Task: estimate the r2SCAN+rVV10 result for the ligand transfer F* + HI → I* + HF, which hands I to a top Hf atom (originally bonded to 6 F) on HfF4(100) (1.52 nm² cell).
Answer: Bader charge of the reacting Hf atom at the transition state 2.87 e, Bader charge of the reacting F atom at the transition state -0.70 e, Bader charge of the reacting H atom at the transition state 0.35 e and Bader charge of the reacting I atom at the transition state -0.25 e